substitutional Nb on the Se site in freestanding 2H-MoSe2 monolayer; r2SCAN+rVV10+SOC (remark: such values missed their lab check); (+1/0) charge transition level above the VBM: 0.62 eV; donor ionization energy (+1/0): 0.84 eV; charge-state transition energy E(+1/0) on the absolute vacuum scale: -4.86 eV; acceptor ionization energy (0/-1): 1.57 eV; (0/-1) charge transition level below the CBM: -0.11 eV; charge-state transition energy E(0/-1) on the absolute vacuum scale: -3.91 eV
tetragonal TiBaO3, substitutional iridium on the barium site; G₀W₀@r2SCAN + r2SCAN relaxation energies (remark: the perfect host is probably unstable at 0 K; spin-orbit coupling matters here, and is left out; less sure for a partly filled d or f shell; an unsure finite-size correction; a charge may not be stable; the host's gap is unsure; not converged with the cell's size; not checked against measurements); (+5/+4) charge transition level above the VBM: 0.46 eV
monoclinic HfO2 (P21/c), interstitial Mn; DFT-HSE06 (remark: a lower state may be missing; less sure for a partly filled d or f shell; a charge may not be stable; the carriers may be the host's own; the host's gap may be too narrow; this method missed its lab check); (+4/+3) charge transition level above the VBM: 0.14 eV
HfZrO4 (Pc), Ga on Hf's site next to a vacancy of O, on the O site with 2 Hf + 1 Zr neighbours at a mean 2.11 Å, net spin 1 μB at charge 0 and 0 μB at charge -1; HISS (remark: one charge is never the lowest (negative U); this method missed its lab check); acceptor ionization energy (0/-1): 4.00 eV; (0/-1) charge transition level below the CBM: 2.50 eV
alpha-Al2O3 (R-3c), Be on Al's site, net spin 1 μB at charge 0 and 0 μB at charge -1; DFT-HSE06; acceptor ionization energy (0/-1): 1.18 eV; (0/-1) charge transition level below the CBM: 6.93 eV
cubic ordered ZnSe0.25S0.75 (P-43m), interstitial oxygen atom, an ordered alloy; DFT-HSE06 (remark: a lower state may be missing; the host's gap may be too narrow; this method missed its lab check); (0/-2) charge transition level above the VBM: 1.89 eV; (0/-2) charge transition level below the CBM: 1.14 eV
4H-SiC, carbon vacancy next to substitutional aluminum on the silicon site, on the hexagonal site of C and the quasi-cubic site of Si, net spin 1 μB at charge 0 and 0 μB at charge -1; DFT-r2SCAN (remark: the spin is unsure; this method missed its lab check); acceptor ionization energy (0/-1): 2.09 eV; (0/-1) charge transition level below the CBM: 0.51 eV
luzonite Ga0.75Al0.25As, substitutional germanium on the aluminum site, an ordered alloy; r2SCAN with HSE06 band edges (remark: this method missed its lab check); (+1/0) charge transition level above the VBM: 1.62 eV; donor ionization energy (+1/0): 0.05 eV
YAl3N4 (Cm), Ba on Y's site, an ordered alloy; G₀W₀@r2SCAN + r2SCAN relaxation energies (remark: the host's gap may be too narrow; not converged with the cell's size; not checked against measurements); (+1/0) charge transition level above the VBM: 0.91 eV; acceptor ionization energy (0/-1): 1.40 eV
quartz (SiO2) (P3221), substitutional arsenic on the silicon site next to substitutional aluminum on the silicon site, net spin 1 μB at charge -1 and 0 μB at charge -2; DFT-r2SCAN (remark: one charge is never the lowest (negative U); the pair isn't bound at some charges; this method missed its lab check); (-1/-2) charge transition level above the VBM: 4.54 eV; (-1/-2) charge transition level below the CBM: 2.07 eV
tetragonal HfSiO4 (I41/amd), substitutional phosphorus on the silicon site next to substitutional boron on the silicon site, in its lowest form at each charge; HSEsol (remark: not checked against measurements); (+1/0) charge transition level above the VBM: 0.86 eV; d(E_T − E_V)/dp, +1/0 level: -7 meV/GPa; pressure coefficient of E_C − ε(+1/0): 29 meV/GPa
monoclinic indium gallium zinc oxide InGaZnO4 (P2/m), gallium vacancy next to substitutional tin on the gallium site, with its cations ordered, net spin 2 μB at charge 0 and 1 μB at charge -1; DFT-r2SCAN (remark: one charge is never the lowest (negative U); the spin is unsure; this method missed its lab check); acceptor ionization energy (0/-1): 0.35 eV; (0/-1) charge transition level below the CBM: 1.44 eV
aluminum nitride AlN, substitutional platinum on the aluminum site, net spin 1 μB at charge +2 and 2 μB at charge +1; HISS (remark: this method missed its lab check); (+2/+1) charge transition level above the VBM: 0.92 eV; (+2/+1) charge transition level below the CBM: 5.69 eV
diamond cubic Si (Fd-3m), interstitial Pt, net spin 1 μB at charge +1 and 0 μB at charge 0; DFT-HSE06; (+1/0) charge transition level above the VBM: 0.03 eV; donor ionization energy (+1/0): 1.11 eV
rhombohedral YOF (R-3m), Ca on Y's site; DD-RSH-CAM (remark: the host's gap may be too wide; this method missed its lab check); (+1/-1) charge transition level above the VBM: 2.61 eV; (+1/-1) charge transition level below the CBM: 5.92 eV
monoclinic ZrO2 (P21/c), substitutional selenium on the oxygen site, on the O site with 3 Zr neighbours at a mean 2.09 Å, net spin 1 μB at charge +1 and 0 μB at charge 0; HISS (remark: it has rearranged away from the named sites; one charge is never the lowest (negative U); this method missed its lab check); (+1/0) charge transition level above the VBM: 2.50 eV; donor ionization energy (+1/0): 3.64 eV